Computed values

## CaTaNO2(100) surface [I4/mcm], thickness t = 8.1 Å
HSEsol results
calculated band-gap energy: 2.78 eV
measured: bulk CaTaNO2 (Pnma): optical gap 2.4 eV (powder, diffuse reflectance onset)

## CdAs2 [P41212], (001) surface, 15.4 Å film
r2SCAN results
calculated band-gap energy: 1.41 eV
measured: bulk CdAs2 (I4122): band gap 1.0 eV (298 K)

## Cs3KNiO4 [Cm]
r2SCAN results
calculated band-gap energy: 0.29 eV

## La2Ni2Au [Cmmm]
r2SCAN+rVV10 results
calculated band-gap energy: 0.00 eV

## WMoS3Se [C2/m], two-dimensional structure, 2-layer-thick film
r2SCAN+D3(BJ) results
calculated band-gap energy: 1.36 eV

## Y2CoAl4Ge2 [I4/mmm]
HSE06 results
calculated band-gap energy: 0.00 eV

## Ti3SiGe5 [C2]
vdW-DF-cx results
calculated band-gap energy: 0.00 eV

## Ni6Ga8Al(0001) surface [R-3], thickness t = 9.7 Å
HISS results
calculated band-gap energy: 0.00 eV

## MgYSc2Zn4 [R-3m]
HSE06 results
calculated band-gap energy: 0.00 eV

## Hf6Zr2N [Fm-3m], (111) surface, 15.4 Å film
HSE06 results
calculated band-gap energy: 0.00 eV

## AlB2P2As(100) surface [C2], thickness t = 5.1 Å
HSE06 results
calculated band-gap energy: 0.74 eV

## MnCo2(010) surface [Cmcm], thickness t = 12.7 Å
PBEsol+DMFT results
calculated band-gap energy: 0.00 eV

## ZrCuGa(11-20) surface [P-6m2], thickness t = 4.1 Å
HSE06 results
calculated band-gap energy: 0.00 eV

## BaSrSeTe(11-20) surface [R3m], thickness t = 4.6 Å
r2SCAN results
calculated band-gap energy: 2.88 eV

## Na2CrO4(100) surface [I-42m], thickness t = 5.5 Å
HSE12s results
calculated band-gap energy: 4.96 eV

## Sr2LaAg6, (10-10)-oriented film, film thickness ca. 14 Å, Miller–Bravais indices {11-20} in the hexagonal parent, Cd substitution at the outermost Ag positions
HSE06 results
calculated band-gap energy: 0.00 eV